According to PBEsol on rescaled r2SCAN geometries, the Ni-Al compound NiAl (space group Pm-3m, cubic) (remark: not checked against measurements) has an area-normalised bulk conductance in the ballistic limit ([010] direction, 300 K) of 0.995 ×10¹⁵ S/m².
According to RPBE on rescaled r2SCAN geometries, the nickel silicide Ni2Si (space group Pnma, orthorhombic) (remark: not checked against measurements) has an area-normalised bulk conductance in the ballistic limit ([100] direction, 300 K) of 0.659 ×10¹⁵ S/m².
According to RPBE on rescaled r2SCAN geometries, the Ru-Al compound RuAl (space group Pm-3m, cubic) (remark: not checked against measurements) has an area-normalised bulk conductance in the ballistic limit ([1-21] direction, 300 K) of 1.33 ×10¹⁵ S/m².
According to PBEsol on rescaled r2SCAN geometries, the molybdenum silicide Mo3Si (space group Pm-3n, cubic) (remark: not checked against measurements) has an area-normalised bulk conductance in the ballistic limit ([010] direction, 300 K) of 0.810 ×10¹⁵ S/m².